Simulation summary

We ran DFT-PBEsol on bromine replacing tellurium (site 1 of 2) in a sheet of tungsten ditelluride (WTe₂) (6.25% Br-doped) and found that its work function is 4.36 eV.
When a (001)-oriented surface of MoW₂Si₆ (space group C222) (6.6 Å thick film) is calculated with DFT (r2SCAN), the work function is 4.16 eV.
Measurements on HfSi2 (Cmcm) find a work function of 4.51 eV (298 K). We ran DFT (r2SCAN) on a (110)-oriented surface of C49 hafnium disilicide (10.7 Å thick film) and found that its work function is 3.18 eV.
We ran DFT-PBEsol on lead replacing indium (next to 1 In, 1 S and 2 Se) in a sheet of GaIn₃Se₃S (16.7% Pb-doped) and found that its work function is 4.62 eV.
When an ultrathin sheet of CdI2-type platinum diselenide (4L) is calculated with DFT (r2SCAN) (remark: doubtful), the work function is 4.88 eV.
Measurements on VO2 (P21/c) find a work function of 4.81 eV. When a (001)-oriented surface of rutile vanadium dioxide (space group P4₂/mnm) (4.2 Å thick film) is calculated with DFT-PBE, the work function is 4.87 eV.
When a (100)-oriented surface of ordered PdGe₀.₅Si₀.₅ (space group Pmn2₁) (6.9 Å thick film) is calculated with DFT-PBE, the work function is 4.53 eV.
We ran DFT-PBEsol on Zn substituting for Al in a sheet of AlBP2 (1 in 8) and found that its work function is 5.20 eV.